DFT results

Formula; Symmetry; System; Method; Remark; E_surf [J m⁻²]
TaP; P-6m2; (11-20) surface, 8.2 Å film; DFT-r2SCAN; doubtful: it includes the strain energy of another functional's geometry; 2.7